amorphous indium zinc oxide with an atomic In:Zn ratio of 2:1, In atom (with a share of the trapped electrons; neighbours O at 2.12, 2.19, 2.23 and 2.30 Å; nearest metal In at 2.84 Å; 4.78 Å from the defect) at an O vacancy holding one H (charge -1; as H on metal; the missing O was bonded to 4 In; nearest metals In at 2.0 Å, In at 2.2 Å, In at 2.3 Å, In at 2.6 Å and Zn at 3.5 Å) by HSE06 ΔSCF on r2SCAN geometries (remark: not checked against measurements; a learned potential made the glass; it may ionize in a larger cell; metals trap two of the electrons, and in HSE06 such forms are almost never as stable as charge +1; without the cell's charged background, about 0.2 eV higher per unit of positive charge) -> In 3d BE shift vs. mean In BE of the defect-free film -0.38 eV
amorphous indium gallium oxide with an atomic In:Ga ratio of 3:1, In atom (with a share of the trapped electrons; neighbours O at 2.07, 2.22 and 2.33 Å; nearest metal In at 3.06 Å; 4.11 Å from the defect) at interstitial H (charge -1; as a hydroxyl; nearest metals In at 2.3 Å, In at 2.4 Å, In at 2.7 Å, In at 2.9 Å and In at 2.9 Å) by r2SCAN ΔSCF (remark: not checked against measurements; a learned potential made the glass; metals trap two of the electrons, and in HSE06 such forms are almost never as stable as charge +1; without the cell's charged background, about 0.2 eV higher per unit of positive charge) -> In 3d BE shift vs. mean In BE of the defect-free film -0.27 eV